DFT results

tetragonal lithium palladium hydride (LiPdH) [P4/mmm]; r²SCAN + Boltzmann transport with electron-phonon scattering (remark: this method missed its lab check on Hall coefficients for a constant mean free path); ordinary low-field Hall coefficient RH for B ∥ a at 295 K (negative for electrons): -4.55 ×10⁻¹⁰ m³/C; weak-field ordinary Hall constant at 295 K for a c-axis field (positive if hole-like): 0.628 ×10⁻¹⁰ m³/C; 295 K ordinary Hall coeff. (low field, avg. over directions, − for electrons, + for holes): -2.83 ×10⁻¹⁰ m³/C; phonon-limited Hall mobility at 295 K from direction-averaged transport coefficients: 27 cm² V⁻¹ s⁻¹
solid Al2(C7H17N2O)2(Me)4 (C7H17N2O has SMILES CN(C)CC([O-])CN(C)C), molecular crystal, space group P-1, 1 formula unit per primitive cell, hypothetical packing copied from the In analogue, an ordered model of a disordered crystal; rev-vdW-DF2; mean distance between bonded aluminum and oxygen atoms: 1.911 Å; mean distance between bonded aluminum and carbon atoms: 1.990 Å; shortest intermolecular C···H distance: 2.71 Å; smallest intermolecular H–H separation: 2.23 Å; shortest intermolecular N···H distance: 2.75 Å; shortest intermolecular Al···C distance: 4.27 Å
anatase TiO₂ [I4₁/amd], Mn dopant on a Ti site (Mn_Ti); r2SCAN; d_min(Mn–O), q = +3: 1.67 Å; magnitude of the Mn displacement from its lattice site for defect charge +3: 0.23 Å; d_min(Mn–O), q = -1: 1.91 Å; magnitude of the Mn displacement from its lattice site for defect charge -1: 0.00 Å
cubic Y₂O₃ [Ia-3], N dopant on an O site (N_O), charge +3, spin 1, about C1 symmetry, nucleus: Y with 5 O at 2.15 to 2.38 Å and 1 N at 2.45 Å, 2.45 Å from the atom with the most spin; HSE06 (remark: this charge is never the stable one); net spin within the atom's Voronoi cell: 0.023 electrons; s-projected spin magnetization within the atom's PAW sphere: -0.002 electrons; Np↑ − Np↓ in the atom's PAW sphere: 0.014 electrons; Nd↑ − Nd↓ in the atom's PAW sphere: 0.014 electrons; f-projected spin magnetization within the atom's PAW sphere: 0.007 electrons
scission of surface-bound CCHCCO into surface-bound CCHC and CO on Ru(10-15); rev-vdW-DF2 (remark: not checked against measurements); reaction energy with each species adsorbed separately: -0.71 eV
an intermediate of the gas-phase ligand exchange Al(CH3)3 + AlI3 → Al(CH3)2I + Al(CH3)I2, singlet, with both the old and the new bonds; ωB97X-D3(BJ); Al-C internuclear distance for the bond formed in going from reactants to products: 2.05 Å; Mayer bond order of the new Al–C bond made by the reaction: 0.78
bare (111)-oriented Cu₂O surface, ordered monolayer of the carboxylic acid C7H6O2 (R-COOH → RCOO* + H*, R = phenyl, H* on a surface anion), coverage 3.23 molecules nm⁻², 1 per surface cell; r²SCAN+rVV10 on rev-vdW-DF2 geometries (remark: not checked against measurements; a non-stoichiometric surface may be more stable; protons moved, so the layer isn't quite the equation's product; includes a rearrangement of the surface); energy of reaction per attached molecule starting from the unfunctionalised substrate and the gas (negative if downhill): -1.92 eV
crystalline Ru(C₁₁H₁₆N)₂, molecular crystal, space group P21212, 2 formula units per primitive cell, hypothetical packing copied from the Fe analogue; rev-vdW-DF2 (remark: this method missed its lab check on differences between like compounds; this functional's sublimation energies depend on the pseudopotentials); energy of sublimation in the static-lattice approximation: 134.3 kJ mol⁻¹; enthalpy of sublimation at 298 K, estimated as the static sublimation energy minus 2RT: 129.4 kJ mol⁻¹; E(unrelaxed isolated molecule) − E(crystal per molecule): 141.7 kJ mol⁻¹; molecular relaxation energy (gas-phase minimum minus isolated molecule at its crystal geometry): -7.4 kJ mol⁻¹
monoclinic hafnium zirconium oxide (HfZrO₄) [Pc], oxygen–hafnium divacancy (V_O–V_Hf), polar orthorhombic phase, Hf and Zr in alternate (001) planes, charge -3, spin 1/2, on the O site with 2 Hf and 1 Zr at a mean 2.11 Å, about C1 symmetry, nucleus: Zr with 7 O at 2.04 to 2.28 Å, 3.55 Å from the atom with the most spin; r²SCAN on HSE06 geometries (remark: not checked against measurements); quadrupolar coupling constant of ⁹¹Zr: 22.0 MHz
gaseous MoCl(NCMe), name: (acetonitrile)chloromolybdenum; ωB97M-V//ωB97X-D3(BJ) (remark: the doublet is spin-contaminated, so the true gap may differ much; a ground state's spin is unsure); electronic energy of the doublet state relative to the sextet state: 0.51 eV
electron-impact cracking of GaH(NH₃) gas to Ga(NH₃)⁺ + H + 2e⁻; r²SCAN-D4//ωB97X-D3(BJ) (remark: not checked against measurements); reaction threshold energy from thermochemistry at 0 K: 7.88 eV
c-Si, In-vacancy complex (V_Si–In_Si), charge -1, spin 1, about D3d symmetry, nucleus: Si with 4 Si at 2.36 to 2.38 Å, 3.94 Å from the atom with the most spin, mean of 6 alike; DD-PBE0 on HSE06 geometries; net spin within the atom's Voronoi cell: 0.013 electrons
cubic Pb [Fm-3m], extrinsic stacking fault (ESF) on (111); LDA on r²SCAN geometries (remark: not checked against measurements); fault energy per unit area: 56.3 mJ/m²
the gas-phase ion-pair formation e⁻ + FeF(CO)4 → Fe(CO)4⁺ + F⁻ + e⁻; PBE0-D3(BJ)//ωB97X-D3(BJ) (remark: not checked against measurements; a ground state's spin is unsure); reaction threshold energy from thermochemistry at 0 K: 7.72 eV
fluorinated monoclinic HfO₂(-111) with a surface F density of 18.3 × 10¹⁴ cm⁻², F atom (bonded to C; one of 6 alike) of intact adsorbed hexafluoroacetylacetone (enol), surface coverage 0.76 nm⁻²; r²SCAN on r²SCAN+rVV10 geometries (remark: the surface is metastable, as it has a lower form; a bond of the surface opens); F Bader charge (ground state): -0.64 e; Bader charge of F with the core hole (hole charge included): 0.08 e; core-hole-induced increase in the adsorbate's Bader electron count (overestimates CT): 0.05; full span of initial-state F 1s XPS shifts within the set of like atoms (highest − lowest): 0.15 eV
Ru(Me-amd)2(CO)2 adsorbed on Al-terminated RuAl(100), Me-amd: N,N'-dimethylacetamidinate; detailed balance with unit sticking on r²SCAN+rVV10//rev-vdW-DF2 (remark: the same calculation in rev-vdW-DF2 missed its lab check on binding energies); log10(kd/s⁻¹) for desorption at 200 °C: -1.3; log10(kd/s⁻¹) for desorption at 300 °C: 2.8; log10(kd/s⁻¹) for desorption at 400 °C: 5.6
InAs (F-43m) with Si on 3.12% of the In sites (5.6×10²⁰ cm⁻³), periodic array of neutral dopants, at the undoped r2SCAN+rVV10 lattice, no spin-orbit coupling; HSE06 on r²SCAN geometries (remark: this method missed its lab check); calculated Eg(charged) − Eg(neutral) for the undoped host with as many extra electrons in jellium: -0.036 eV
4H-SiC, N dopant on a C site complexed with a F dopant on a C site (N_C–F_C), 4H polytype, charge -1, spin 1/2, on the hexagonal site of C and the quasi-cubic site of C, about C1 symmetry, nucleus: Si with 3 C at 1.89 to 1.94 Å, 2.97 Å from the atom with the most spin; HSE06 (remark: the isotropic part lacks core polarization); ²⁹Si principal hyperfine coupling constant (smallest in magnitude): -260 MHz; middle principal silicon-29 HFC value by magnitude: -266 MHz; silicon-29 hyperfine interaction along the principal axis of strongest coupling: -321 MHz
low-density a-InGaZnO₄ model with ρ = 4.75 g·cm⁻³, O atom (bonded to 1 In, 1 Ga and 1 Zn; 3.53 Å from the defect) at an O vacancy holding one H (charge +1; as H on metal; the missing O was bonded to 1 In, 1 Ga and 1 Zn; nearest metals In at 2.0 Å, Zn at 2.0 Å, Ga at 3.4 Å, In at 3.6 Å and Zn at 4.1 Å); LAK on r²SCAN geometries (remark: such values missed their lab check; a learned potential made the glass); ¹⁷O QCC (C_Q): 4.92 MHz
gas-phase dissociative electron attachment e⁻ + HfCp2(NH2) → HfCp(NH2)⁻ + Cp; PBE0-D3(BJ)//ωB97X-D3(BJ) (remark: not checked against measurements); reaction threshold energy from thermochemistry at 0 K: 4.36 eV
BN [F-43m], Co on B's site, in its lowest form at each charge; HSE06 (remark: the spin is unsure; not checked against measurements); (0/+1) level relative to the valence band maximum: 1.02 eV; ∂(ε(+1/0) − E_VBM)/∂P: 5 meV/GPa; d[EC − ε(+1/0)]/dP: -2 meV/GPa
SiHCl₂(ads) → SiHCl(ads) + Cl(ads) on the Mo(110) surface; RPBE//rev-vdW-DF2 (remark: the saddle is mainly another motion than the bond's breaking); activation barrier relative to the adsorbed reactant: 0.02 eV
interstitial H in amorphous Ga-Zn oxide (Ga:Zn = 1:2), 156-atom sample no. 7; HISS + transition-state theory with r²SCAN prefactors (remark: a learned potential made the glass; the activation energy is too high, to judge by measurements); log₁₀ D_eff (cm² s⁻¹) at 100 °C, accounting for trapping in charge state -1, with the Fermi level at the conduction-band minimum: -22.0; log₁₀ D_eff (cm² s⁻¹) at 200 °C, accounting for trapping in charge state -1, with the Fermi level at the conduction-band minimum: -17.7; log₁₀ D_eff (cm² s⁻¹) at 300 °C, accounting for trapping in charge state -1, with the Fermi level at the conduction-band minimum: -14.8; log₁₀ D_eff (cm² s⁻¹) at 400 °C, accounting for trapping in charge state -1, with the Fermi level at the conduction-band minimum: -12.8
wurtzite GaN [P6₃mc], Ir dopant on a Ga site (Ir_Ga), chemical potentials referenced to the elemental phases; HSE06 (remark: a hybrid suits this metal reservoir poorly; not checked against measurements); formation energy for EF in the middle of the band gap: 5.31 eV; lowest-formation-energy charge state at midgap: 1 e; formation energy at the VBM for charge state +2: 2.34 eV; formation energy at the VBM for charge state +1: 3.70 eV; formation energy at the VBM for charge state 0: 5.63 eV; formation energy at the VBM for charge state -1: 8.19 eV